Calculated properties

tetragonal PbSnTe2 (lead tin telluride) [No. 123] | r²SCAN+rVV10 | density: 7.31 g/cm³ | cohesive energy: 3.27 eV/atom